Relaxed structures from a DFT study of Se on C's site in SiC (P63mc); 4H polytype, on the C site with 4 Si at 1.88 to 1.90 Å

They can include metastable forms, forms that only their symmetry keeps from distorting, and reference structures, such as a clean host or a free molecule. Many lattices were held, and may come from another functional. Learned potentials proposed many of the starting structures, and made any amorphous part.

A supercell with the defect (79 C, 1 Se and 80 Si atoms), relaxed in r2SCAN:
160
Lattice="-6.1558 10.6622 0 7.6948 -2.6655 -10.0772 -12.3116 -5.3311 0" pbc="T T T"
Si -0.01 -5.321 -10.071
Si 1.523 -2.62 -10.072
Si 4.632 -2.624 -10.073
Si -6.191 -0.039 -10.075
Si 0.009 5.329 -10.072
Si 3.064 5.311 -10.074
Si 0.031 0.05 -10.035
Si -4.873 2.524 -9.975
Si 1.528 2.62 -10.036
Si -3.082 5.626 -9.971
Si -0.96 2.334 -9.828
C -6.152 -5.328 -8.192
C -3.078 -5.333 -8.195
C -7.683 -2.67 -8.188
C -4.611 -2.661 -8.193
C -1.539 -2.667 -8.193
C 1.546 -2.664 -8.183
C 4.621 -2.657 -8.185
C -9.235 0.004 -8.185
C -6.167 -0.006 -8.187
C -3.074 0.005 -8.192
C 0.014 -0.049 -8.151
C 3.08 0.001 -8.185
C -10.779 2.663 -8.191
C -7.708 2.663 -8.189
C -4.654 2.651 -8.15
C -6.156 5.336 -8.192
C 0 5.327 -8.185
C -1.552 2.676 -8.102
C 1.592 2.682 -8.148
C -3.079 5.366 -8.147
Si -4.619 -6.223 -7.57
Si -6.15 -3.55 -7.57
Si -3.074 -3.552 -7.574
Si 0 -3.543 -7.558
Si -7.705 -0.898 -7.555
Si -4.616 -0.881 -7.569
Si -1.528 -0.895 -7.551
Si 4.616 -0.883 -7.565
Si -9.245 1.774 -7.557
Si 0.036 1.759 -7.611
Si -7.695 4.44 -7.569
Si -4.626 4.45 -7.551
Si -0.004 7.107 -7.556
Si 1.541 -0.897 -7.539
Si -6.191 1.759 -7.529
Si -3.078 1.776 -7.545
Si 3.094 1.781 -7.542
Si -1.536 4.445 -7.539
Si 1.55 4.438 -7.544
Si -3.078 7.141 -7.525
C -7.704 -6.226 -5.673
C -6.155 -3.552 -5.673
C -3.076 -3.551 -5.679
C -10.775 -0.885 -5.651
C -7.699 -0.89 -5.658
C -4.62 -0.872 -5.678
C -1.545 -0.884 -5.66
C -12.318 1.777 -5.664
C -9.239 1.778 -5.662
C -6.166 1.774 -5.651
C -3.081 1.777 -5.659
C 0.013 1.771 -5.666
C -10.773 4.441 -5.677
C -7.682 4.436 -5.683
C -4.615 4.442 -5.665
C -1.538 4.45 -5.651
C -6.156 7.11 -5.664
C -9.226 -3.561 -5.648
C 1.543 -0.892 -5.647
C -3.082 7.114 -5.644
Si -6.172 -5.341 -5.086
Si -4.614 -2.643 -5.088
Si -1.524 2.66 -5.05
Si -9.214 5.322 -5.087
Si -7.695 -2.667 -5.038
Si -1.538 -2.659 -5.047
Si -12.311 0.002 -5.032
Si -9.237 0.001 -5.033
Si -6.161 0 -5.037
Si -3.077 0.005 -5.041
Si 0.002 0.008 -5.042
Si 3.075 -0.003 -5.033
Si -10.779 2.664 -5.047
Si -7.699 2.665 -5.036
Si -4.614 2.662 -5.041
Si 1.537 2.66 -5.04
Si -6.151 5.332 -5.041
Si -3.076 5.331 -5.032
Si -4.621 7.999 -5.026
Si -1.541 7.996 -5.036
C -4.616 -2.637 -3.195
C -6.155 0.004 -3.15
C -3.078 0.004 -3.151
C -10.779 2.666 -3.158
C -7.693 2.669 -3.155
C -4.611 2.663 -3.162
C -1.535 2.666 -3.155
C -12.336 5.319 -3.193
C -9.212 5.32 -3.203
C -6.154 5.327 -3.158
C -7.696 7.999 -3.159
C -9.237 -5.336 -3.144
C -10.768 -2.665 -3.147
C -7.691 -2.665 -3.142
C -12.311 0.003 -3.145
C -9.231 0.005 -3.144
C -0.002 -0.003 -3.149
C -13.857 2.663 -3.149
C -3.081 5.328 -3.148
C -4.623 7.99 -3.141
Si -10.773 6.221 -2.814
Si -10.779 -4.442 -2.521
Si -7.708 -4.443 -2.528
Si -12.309 -1.777 -2.521
Si -9.235 -1.772 -2.516
Si -6.159 -1.764 -2.527
Si -3.068 -1.766 -2.53
Si -13.854 0.881 -2.517
Si -10.772 0.889 -2.516
Si -7.692 0.898 -2.505
Si -4.614 0.894 -2.52
Si -1.535 0.894 -2.523
Si -15.399 3.547 -2.515
Si -12.319 3.542 -2.529
Si -9.234 3.544 -2.526
Si -6.144 3.549 -2.521
Si -3.074 3.55 -2.521
Si -7.682 6.224 -2.527
Si -4.618 6.211 -2.501
Si -6.157 8.885 -2.515
C -9.242 3.489 -0.659
C -7.633 6.26 -0.657
C -10.793 -4.439 -0.626
C -12.304 -1.773 -0.627
C -9.232 -1.771 -0.623
C -6.179 -1.735 -0.627
C -13.853 0.869 -0.625
C -10.773 0.889 -0.623
C -7.689 0.907 -0.617
C -4.612 0.892 -0.624
C -1.531 0.904 -0.627
C -15.405 3.545 -0.622
C -12.346 3.514 -0.625
C -6.11 3.531 -0.648
C -3.066 3.55 -0.625
C -13.905 6.22 -0.626
Se -10.674 6.165 -0.574
C -4.609 6.204 -0.614
C -9.212 8.93 -0.625
C -6.159 8.888 -0.621
Si -13.842 -2.654 -0.003
Si -10.773 -2.661 -0.004
Si -12.306 -0.001 -0.003
Si -9.224 0.016 -0.001
Si -0.009 -0.002 0
Si -10.766 2.66 0
Si -4.603 2.666 -0.002
Si -15.443 5.32 0
Si -3.081 5.32 0.001

A supercell with the defect (79 C, 1 Se and 80 Si atoms, charge +2), relaxed in r2SCAN:
160
Lattice="-6.1558 10.6622 0 7.6948 -2.6655 -10.0772 -12.3116 -5.3311 0" pbc="T T T"
Si -1.536 -2.666 -10.075
Si 3.079 0 -10.075
Si -4.616 2.666 -10.074
C -6.163 -5.334 -8.196
C -3.08 -5.327 -8.189
C -7.673 -2.704 -8.19
C -4.612 -2.666 -8.188
C -1.538 -2.669 -8.189
C 1.543 -2.659 -8.19
C 4.617 -2.667 -8.187
Se -9.236 0 -8.24
C -6.104 0.004 -8.188
C -3.056 0.002 -8.192
C -0.001 -0.021 -8.193
C 3.079 0.003 -8.186
C 1.513 2.621 -8.193
C -10.797 2.703 -8.191
C -7.667 2.709 -8.189
C -4.619 2.666 -8.186
C -1.546 2.663 -8.189
C -3.1 5.336 -8.192
C -0.053 5.332 -8.193
C -6.147 5.351 -8.193
Si -4.637 -6.182 -7.555
Si -6.133 -3.588 -7.554
Si -3.073 -3.552 -7.557
Si 0.007 -3.541 -7.558
Si -4.561 -0.89 -7.553
Si -1.534 -0.899 -7.558
Si 1.541 -0.892 -7.558
Si 4.613 -0.891 -7.556
Si -0.032 1.731 -7.559
Si -3.081 1.775 -7.554
Si -4.627 4.446 -7.557
Si -1.596 4.439 -7.558
Si -7.673 4.493 -7.557
Si -3.084 7.111 -7.558
Si -6.142 1.787 -7.536
Si 3.077 1.764 -7.541
Si -0.014 7.114 -7.541
Si -7.416 -1.045 -7.443
Si -9.232 2.098 -7.445
Si 1.256 4.28 -7.446
C -7.695 -6.218 -5.664
C -6.155 -3.557 -5.661
C -3.082 -3.555 -5.667
C -9.235 -3.547 -5.655
C -4.611 -0.888 -5.66
C -1.54 -0.89 -5.666
C 1.539 -0.887 -5.662
C -12.308 1.774 -5.655
C -3.08 1.776 -5.662
C -0.005 1.775 -5.667
C -10.777 4.447 -5.661
C -7.697 4.448 -5.665
C -4.621 4.443 -5.665
C -1.545 4.441 -5.666
C -6.155 7.112 -5.662
C -3.079 7.109 -5.662
C -10.801 -0.903 -5.626
C -7.668 -0.901 -5.623
C -9.234 1.809 -5.624
C -6.158 1.777 -5.649
Si -1.544 -2.667 -5.05
Si -6.159 -5.332 -5.031
Si -7.689 -2.688 -5.007
Si -4.613 -2.667 -5.034
Si -9.234 0.001 -5.039
Si -6.128 0.01 -5.006
Si -3.071 0.001 -5.035
Si -0.003 -0.001 -5.048
Si 3.079 0.001 -5.045
Si 1.531 2.641 -5.01
Si -10.791 2.683 -5.007
Si -7.675 2.685 -5.008
Si -4.612 2.669 -5.034
Si -1.544 2.663 -5.037
Si -9.236 5.337 -5.036
Si -6.157 5.334 -5.047
Si -3.082 5.33 -5.048
Si -0.026 5.338 -5.009
Si -4.617 7.999 -5.045
Si -1.539 7.998 -5.046
C -9.23 -5.319 -3.162
C -9.234 -0.001 -3.16
C -0.002 0.01 -3.165
C -13.839 2.662 -3.163
C -1.538 2.665 -3.15
C -9.236 5.33 -3.15
C -6.166 5.322 -3.164
C -3.07 5.323 -3.164
C -7.709 7.992 -3.166
C -10.775 -2.669 -3.137
C -7.694 -2.667 -3.135
C -4.62 -2.667 -3.149
C -12.315 0 -3.137
C -6.15 0.002 -3.135
C -3.078 0 -3.148
C -10.774 2.668 -3.135
C -7.692 2.667 -3.136
C -4.615 2.665 -3.147
C -12.312 5.331 -3.146
C -4.617 7.997 -3.134
Si -15.354 3.574 -2.571
Si -4.618 6.179 -2.572
Si -6.193 8.903 -2.574
Si -10.773 -4.445 -2.522
Si -7.69 -4.442 -2.513
Si -12.315 -1.78 -2.513
Si -9.233 -1.779 -2.515
Si -6.152 -1.777 -2.512
Si -3.085 -1.776 -2.523
Si -13.852 0.889 -2.522
Si -10.772 0.888 -2.514
Si -7.692 0.887 -2.515
Si -4.61 0.891 -2.51
Si -1.542 0.891 -2.523
Si -6.152 3.549 -2.516
Si -3.076 3.549 -2.523
Si -12.308 3.557 -2.513
Si -9.232 3.557 -2.512
Si -10.773 6.22 -2.517
Si -7.699 6.217 -2.53
C -15.354 3.574 -0.673
C -4.617 6.18 -0.675
C -6.191 8.904 -0.675
C -10.772 -4.442 -0.626
C -12.312 -1.778 -0.621
C -9.234 -1.775 -0.624
C -6.154 -1.774 -0.624
C -13.848 0.889 -0.626
C -10.769 0.887 -0.623
C -7.694 0.885 -0.625
C -4.613 0.891 -0.619
C -1.539 0.889 -0.626
C -12.308 3.555 -0.62
C -9.231 3.554 -0.622
C -6.155 3.551 -0.622
C -3.076 3.553 -0.626
C -13.848 6.222 -0.62
C -10.775 6.219 -0.622
C -7.698 6.217 -0.631
C -9.238 8.885 -0.626
Si -4.618 7.997 -0.428
Si -10.772 -2.659 -0.002
Si -7.692 -2.657 -0.003
Si -12.305 -0.002 -0.001
Si -6.154 0.002 -0.001
Si -3.079 -0.001 0
Si 0 0.018 -0.016
Si -13.833 2.658 -0.012
Si -10.765 2.664 -0.002
Si -7.696 2.658 -0.003
Si -1.539 2.665 -0.006
Si -9.241 5.327 -0.003
Si -6.174 5.32 -0.017
Si -3.062 5.322 -0.015
Si -15.387 5.35 -0.013
Si -10.78 7.996 -0.003
Si -7.714 7.987 -0.018
